When the (111) face of Hf3Si in #221 (slab thickness = 7.3 Å) is calculated with r2SCAN+SOC, the density of states N(E) averaged over approximately EF ± 0.2 eV is 1.132 states/eV per atom.
When a (10-10) slab of La3RuIn (~13 Å thick, indexed on the ordered crystal's axes, outermost La replaced by Lu) is calculated with HSE, the density of states N(E) averaged over approximately EF ± 0.2 eV is 0.547 states/eV per atom.